DFT results

According to r2SCAN shifted to the HSE06 gap, BiAsO4 (space group P21/c) has a real part of the refractive index for E ∥ b at 589 nm of 2.11, a 589 nm index of refraction with vibration direction nearly normal to (001) of 2.12 and a refractive index for 589 nm light polarised at an angle of 3° to the a-axis of 2.17. In experiments on it, the refractive index is 2.2 (rooseveltite, at 589 nm).
At the r2SCAN shifted to the HSE06 gap + SOC level, Au2SrO2 (space group I41/amd) shows a calculated blueshift of the absorption onset from the bandgap of 0.08 eV, an E_onset (direct absorption, α = 10/μm) of 2.72 eV, a coefficient of direct absorption for 589 nm light of 3.2 per μm and an ideal solar cell efficiency for a 0.5 μm thick absorber with direct absorption only of 24.8 %.